Simulation summary

compound  space group  system  measured  method  remark  result
Sc2HfAg  P4/mmm  -  -  HSE06  -  elastic stiffness constant C13 59.13 GPa; elastic stiffness constant C33 113.1 GPa; elastic stiffness constant C44 54.03 GPa; isotropic Poisson ratio (VRH) 0.287; aggregate compressional wave velocity V_P 4.281 km/s; isotropic aggregate V_S 2.341 km/s
ScNbRu4  F-43m, no. 216  -  -  PET-OMat-S (machine-learned potential)  -  ΔE_f -0.16 eV atom⁻¹
Cd4Hg2S3TeSe2  Cm  -3.6% biaxial strain in the (001) plane, other dimensions held  -  WC  -  computed band gap E_g 0.00 eV
ordered Al0.25In0.75P  Cm, no. 8  -  -  PET-OMAD-S (machine-learned potential)  -  aggregate compressional wave velocity V_P 5.093 km/s; isotropic aggregate V_S 2.722 km/s; Debye temperature from elastic constants 313.4 K
Ba2TlO3Br  P4/nmm, no. 129  -  -  PBEsol  without LO-TO splitting  highest phonon wavenumber at q = 0 (without LO–TO splitting) 540 cm-1
NaScS2  R-3m, no. 166  -  -  mBEEF  -  computed smallest direct gap 3.021 eV
ordered CaCd0.5Zn0.5TeSe  Pmm2, no. 25  -  -  r²SCAN  -  ε_s 8.7
In3BN4  P-43m  -  -  MACE-MPA-0 (machine-learned potential)  -  aggregate compressional wave velocity V_P 6.056 km/s; isotropic aggregate V_S 3.079 km/s; Debye temperature from elastic constants 441.6 K
La6LuScO2  Fm-3m, no. 225  +1% biaxial strain in the (001) plane  -  HISS+SOC  -  mean atomic volume 28.0 Å3/atom
wurtzite MgSe  -  +1.2% biaxial strain in the (10-10) plane  unstrained MgSe (zincblende, F-43m): band gap 4.0 eV  WC  -  computed smallest direct gap 2.471 eV
MgRhZn  Amm2, no. 38  +3% biaxial strain in the (100) plane  -  r²SCAN  -  a-axis lattice constant 4.175 Å; unit-cell parameter b 3.187 Å; lattice parameter c 13.65 Å; ρ_calc 7.043 g/cm^3; ⟨d_NN⟩ 2.669 Å; smallest first-neighbour distance of zinc 2.653 Å
ordered Mg0.25Cd0.75Te  Pmm2, no. 25  +1.2% shear strain between [001] and [010]  -  r²SCAN  without LO-TO splitting  highest phonon wavenumber at q = 0 (without LO–TO splitting) 252 cm-1
Zr4CN  Cmmm, no. 65  +2% biaxial strain in the (010) plane, other dimensions held  -  TM  -  mean density of states in a window of roughly ±0.2 eV centred on E_F 0.593 states/eV per atom; average in-plane normal stress (+ tensile, − compressive) 7.802 GPa
V2NiSi  P4/mmm, no. 123  -  -  PBEsol  -  lowest optical phonon frequency at Γ (imaginary shown as negative) 171.5 cm-1
LaSc2LuO6  P3m1, no. 156  -  -  PBEsol  -  computed smallest direct gap 3.614 eV
ordered HgSn0.5Ge0.5As2  I-42m, no. 121  -  -  r²SCAN  -  lowest optical phonon frequency at Γ (imaginary shown as negative) 13.47 cm-1
K2TlCl3  Immm, no. 71  -  -  LDA  -  ΔE_f -1.82 eV atom⁻¹
Ti2NbV2Fe  C2/m  -4.5% biaxial strain in the (100) plane, other dimensions held  -  HSE06  without LO-TO splitting  highest phonon wavenumber at q = 0 (without LO–TO splitting) 454 cm-1
Ti2PtNiCu2Al2  P-4m2, no. 115  -  -  LDA  doubtful: the average over energy may be far from the value at the Fermi level itself, and can even change the other way  mean density of states in a window of roughly ±0.2 eV centred on E_F 0.466 states/eV per atom
In3GaAl2N6  P3m1, no. 156  +1.2% biaxial strain in the (0001) plane  -  r²SCAN  without LO-TO splitting  highest phonon wavenumber at q = 0 (without LO–TO splitting) 796 cm-1
HfVAl2  P4/mmm, no. 123  -  -  r²SCAN  -  ρ_0λ within the basal plane 11.97 10⁻¹⁶ Ω m²; ρ_0λ along c 13.81 10⁻¹⁶ Ω m²
Li2InAlSe4  I-42m  -  -  r²SCAN  -  electron band mass 0.22 m0
ordered K0.5Li0.5CuBr2  I222, no. 23  +0.5% uniaxial strain along [010]  -  HSE06  -  computed smallest direct gap 4.302 eV
GaAl3N4  C2/m  -  -  PBEsol  -  lowest optical phonon frequency at Γ (imaginary shown as negative) 192.7 cm-1; average lattice thermal conductivity at 300 K 24.28 W/mK; average lattice thermal conductivity of the isotopically pure crystal at 300 K 24.44 W/mK
Ga4AlAs2Bi3  Imm2, no. 44  -  -  r²SCAN  -  ρ_calc 6.415 g/cm^3; ⟨d_NN⟩ 2.554 Å; a-axis lattice constant 4.297 Å; unit-cell parameter b 21.44 Å; lattice parameter c 6.083 Å; mean distance d_avg of the 4 nearest atoms from the Bi site 2.723 Å
In2Ga4P3As3  P3m1, no. 156  -  -  r²SCAN  -  electron band mass 0.07 m0
Zr2Zn3Si  Pmm2, no. 25  on the lattice of Zr2Zn3Ga  -  r²SCAN  -  ⟨d_NN⟩ 2.603 Å; mean distance d_avg of the 3 nearest atoms from the Si site 2.481 Å
Mg4SiGeO8  I-4  -  -  HSE06+BSE  -  binding energy E_bind of the lowest momentum-direct exciton 0.698 eV; E_opt (first bright exciton) 4.915 eV; refractive index at 589 nm including excitonic effects 1.729
TaW4  P-1, no. 2  -  -  HSE06  -  mean atomic volume 16.2 Å3/atom
W3Zn2CdAl6  Fmmm, no. 69  -  -  HSE06  -  computed band gap E_g 0.00 eV
Au4In2Sn3BiSb2  I-42m, no. 121  -  -  PET-MAD-S 1.6 (machine-learned potential)  -  mean atomic volume 25.8 Å3/atom
Ti3TaIr2  Cmmm, no. 65  -  -  HSE06  doubtful: it includes the strain energy of another functional's geometry  ΔE_f -0.76 eV atom⁻¹